Computed values

## B4 ZnO, complex of a F atom occupying an O lattice site and a Cu atom occupying a Zn lattice site (F_O–Cu_Zn), charge +1, spin 1/2, about Cs symmetry, nucleus: Zn with 4 O at 1.96 to 2.00 Å, 3.1 Å from the atom with the most spin, mean of 2 alike
r2SCAN on HSE06 geometries results
⁶⁷Zn quadrupolar coupling constant CQ: 4.71 MHz
Voronoi spin population of the atom: 0.002 electrons